First-principles data

r2SCAN+rVV10 gives PtLa6Se2S3 in C2/m a Fermi-level DOS projected onto La 5d orbitals (per eV per La atom) of 0.66, a Fermi-level DOS projected onto La 4f orbitals (per eV per La atom) of 0.11, a Fermi-level DOS projected onto Pt 5d orbitals (per eV per Pt atom) of 0.11, a Fermi-level DOS projected onto Se 4p orbitals (per eV per Se atom) of 0.050 and a Fermi-level DOS projected onto S 3p orbitals (per eV per S atom) of 0.059.